First-principles data

With r²SCAN molecular dynamics, we obtain for one impact of a neutral 50 eV Ar atom on a-Al$_{2}$O$_{3}$ with F (reconstructed) (along the surface normal, aimed 0.1 Å off the outermost atom (F), line of flight 0.07 Å from F located 1.3 Å above the top and 0.98 Å from Al at the top, substrate at 0 K) (remark: one trajectory, not a mean; a learned potential made the glass) a max. recoil energy (target F atoms) of 33.71 eV.